When MoCl5 adsorbed on a full inhibitor layer of trichloro(propyl)silane (bound by Si(nPr)Cl3 → SiC3H7Cl2* + Cl*; 1.7 per nm²), less one molecule per cell, on bare TiN(100) (1.78 nm² cell, gas at 10 Pa) is calculated with transition-state theory on rev-vdW-DF2//r2SCAN+rVV10 (remark: not checked against measurements; its electronic state is in doubt; with estimated vibrations), the log10 of the equilibrium fractional coverage by the intact molecule, ignoring reactions (400 °C) is 0.0. When a kink in the A step (close-packed, with a square microfacet) on the (111) surface of cubic Cu (Fm-3m) (unreconstructed, from the vicinal (15 13 23) surface with kinks 11.4 Å apart and terraces 8.3 Å wide, mean over the Cu atoms with 7 neighbours within 3.03 Å) is calculated with PBEsol, the outward displacement from the bulk site (normal to the vicinal surface) is -0.13 Å, the mean change in its bond lengths from the bulk is -2.0 % and the centre of its occupied d states (relative to the Fermi level) is -2.42 eV. When the reaction IrCp(CO)2(g) + 4 AlH(CH3)2(g) → IrAl(s) + AlCp(g) + 2 Al(CH3)3(g) + 2 CO(g) + H2(g) + 2 CH4(g) is calculated with ωB97M-V with measured sublimation enthalpies and rev-vdW-DF2's formation energy of the solid (remark: this method missed its lab check), the reaction enthalpy at 298 K is -3.31 eV. We ran r2SCAN+rVV10//rev-vdW-DF2 on the surface reaction SiH3SiH2SiH2* → SiH2SiH2* + SiH3* on the Si termination of TiSi(210) indexed with b < c < a (remark: not checked against measurements; an adsorbate has partly split) and found that its reaction energy (each species adsorbed separately) is -0.37 eV. When cyclo[C(C)CCHC(CC)CHCH]_ad → CCHC(CC)CHCHCC_ad on the (0001) surface of Ru is calculated with RPBE//rev-vdW-DF2, the activation barrier from the adsorbed reactant is 0.83 eV. We ran r2SCAN+rVV10 on interstitial N at the coincidence interface of Si-terminated CoSi2(111) with two sheets of graphene (one solute atom per 1.10 nm², matched at 3:7 surface cells, rotated by 10.9°, graphene strained by 0.1% and 0.1%) (remark: the same calculation in r2SCAN missed its lab check; an idealized interface, with no sites tried inside the graphene) and found that its Rice-Wang change in the work of separation per solute atom (negative if embrittling) (solute on the CoSi2 fracture surface) is 0.03 eV and its change in the work of separation per area (solute on the CoSi2 fracture surface) is 0.00 J/m². We ran HSE06 on a N self-interstitial (N_i) in α-GaN (charge +2, spin 1/2, about C1 symmetry, nucleus: Ga with 4 N at 1.87 to 2.12 Å, 2.12 Å from the atom with the most spin) and found that its quadrupole coupling eQVzz/h of ⁶⁹Ga is 90.4 MHz, its field-gradient asymmetry η is 0.10, its net spin on the atom (in its Voronoi cell) is 0.002 electrons, its net s spin on the atom (in its PAW sphere) is -0.001 electrons, its net p spin on the atom (in its PAW sphere) is -0.001 electrons and its net d spin on the atom (in its PAW sphere) is 0.002 electrons. We ran rev-vdW-DF2//r2SCAN+rVV10 on the reaction O-[C3H9Si]* + Zr(NMe2)4 → O-Zr(NMe2)3* + [C3H9Si]NMe2 (Zr(NMe2)4 = tetrakis(dimethylamido)zirconium) at a full inhibitor layer of (dimethylamino)trimethylsilane (bound by SiMe3(NMe2) + H* → SiC3H9* + C2H7N; 3.0 per nm²), less one molecule per cell, on hydroxylated monoclinic ZrO2(-111), with 4.5 bridging OH per nm² (1.33 nm² cell) (remark: not checked against measurements; the top may be a constrained point on the way into the layer) and found that its transition-state energy (relative to the separated reactants) is 0.63 eV.